First-principles data

When [Fe(NH2OH)(H2O)5]³⁺ dissolved in water (octahedral, sextet, ligand bound by 1 O on N, protonated at amine N; ligand, in any protonation state: hydroxylamine) is calculated with ωB97M-V/SMD//B3LYP-D4 with no outer waters, the Wiberg bond order from Fe to the ligand's O on N is 0.54, the lowest Wiberg bond order from Fe to water is 0.21 and the highest Wiberg bond order from Fe to water is 0.25.